formula	symmetry	case	method	remark	defect formation energy [eV]
Zr5V2C2N5	P1, no. 1	neutral vacancy on the N sublattice (site 2 of 5), vs. pure elements, 28 atoms/cell	GGA-PBEsol	doubtful: the cells may differ in a second way, such as a distortion that only some of them made, so their differences needn't come from the stated change	2.57
Ta4SnC2As	P-6m2	neutral C vacancy, 32-atom cell, from the pure elements	HSE	doubtful: it includes the strain energy of another functional's geometry	1.75
Y5Sc3Sb8	R-3m	neutral Sc-on-Y antisite (site 1 of 3), 32-atom cell, from the pure elements	r²SCAN+D3(BJ)+SOC	doubtful: it includes the strain energy of another functional's geometry	0.54
Ca6GeO8	Fm-3m, no. 225	neutral Ge-on-Ca antisite, vs. pure elements, 30 atoms/cell	AM05	doubtful: it includes the strain energy of another functional's geometry	4.68
SrNbO3	I4/mcm	neutral Sr vacancy, 40-atom cell, from the pure elements	r²SCAN	-	2.12
YSc5InN7	Cm, no. 8	neutral vacancy on the Sc sublattice (site 4 of 5), vs. pure elements, 28 atoms/cell	MACE-MPA-0 (machine-learned potential)	-	7.83
GaSe	-	neutral Se-on-Ga antisite in a sheet, 36-atom cell, Ga-rich	PET-OMat-S (machine-learned potential)	-	3.92
Ag14GaSn	Amm2	neutral Ag vacancy (site 1 of 7), 32-atom cell, from the pure elements	DFT-LDA	doubtful: it includes the strain energy of another functional's geometry	1.32
SnGe2Si2	Imm2, no. 44	neutral Ge-on-Sn antisite (site 2 of 2), vs. pure elements, 30 atoms/cell	r²SCAN	-	-0.26
Sr3Au4Al2	C2/m, no. 12	neutral Au interstitial, vs. pure elements, 27 atoms/cell	GGA-PBEsol	-	0.42
Ca2LaCu4Ga2	C2/m	neutral Cu vacancy (10-fold site), 27-atom cell, from the pure elements	GGA-PBEsol	-	0.58
CaHfO3	Imma, no. 74	neutral vacancy on the O sublattice (3-fold site), vs. pure elements, 30 atoms/cell	HSE	doubtful: it includes the strain energy of another functional's geometry	6.95
V3Mo4	R-3, no. 148	neutral Mo-on-vanadium antisite, 28-atom simulation cell, Mo-rich chemical potentials	SG4	doubtful: it includes the strain energy of another functional's geometry	-0.27
Ga8P7As	R3, no. 146	neutral vacancy on the Ga sublattice (site 4 of 4), vs. pure elements, 32 atoms/cell	HSE	doubtful: it includes the strain energy of another functional's geometry	3.35
W2VSnS8	Imm2, no. 44	neutral vanadium-on-W antisite, vs. pure elements, 24 atoms/cell	rVV10	-	-0.26
HfTi3O8	Cm, no. 8	neutral vacancy on the Ti sublattice (site 2 of 3), vs. pure elements, 36 atoms/cell	HSE	-	16.86